Computed values

tetragonal Au4In2SnBi3Sb2 in I-42m
functional: PBEsol
enthalpy of formation: -0.06 eV/atom

rhombohedral MgCd2Zn2O5 in R3m, biaxial ε∥ = -2%, (10-10) plane
functional: HISS
calculated bandgap energy: 2.61 eV

GeS2 in P63mc
functional: r²SCAN+D3(BJ)
remark: without LO-TO splitting
highest phonon wavenumber at q = 0 (without LO–TO splitting): 416 cm⁻¹

half-Heusler TiPtGe in F-43m, at 6 GPa
functional: ωB97X
calculated bandgap energy: 5.77 eV

Y2ScPt6Pd3 in C2/m, +1.5% biaxial strain in the (010) plane
functional: r²SCAN
lattice constant a: 10.15 Å
cell parameter along the b axis: 5.643 Å
c-axis lattice parameter: 7.129 Å
theoretical density: 13.93 g/cc
mean NN distance: 2.809 Å
shortest Y–X distance (X in the first shell): 2.823 Å

HfSn2 in I4/mcm
functional: optB88-vdW
near-Fermi-level density of states (DOS, window half-width ≈ 0.4 eV): 0.550 states/eV per atom

tetragonal CdZnSe2 in P-4m2, biaxial ε∥ = +1%, (001) plane
functional: PBEsol
remark: without LO-TO splitting
highest phonon wavenumber at q = 0 (without LO–TO splitting): 201 cm⁻¹

cubic Mg3HgS4 in P-43m, (110) biaxial strain, ε∥ = +3%, ε⊥ = 0
functional: HSE06
calculated bandgap energy: 2.69 eV

MgRuO4 in Pnc2
functional: LDA
near-Fermi-level density of states (DOS, window half-width ≈ 0.4 eV): 0.595 states/eV per atom

tetragonal K2NaLiTe2 in P-4m2
functional: WC
enthalpy of formation: -1.01 eV/atom

rhombohedral MgCd4S2Se3 in R3m, uniaxial [0001] strain of -4.5%, laterally clamped
functional: PBEsol
remark: without LO-TO splitting
highest phonon wavenumber at q = 0 (without LO–TO splitting): 321 cm⁻¹

tetragonal RuCu8 in I4/mmm
functional: r²SCAN
atomic volume: 11.8 A^3/atom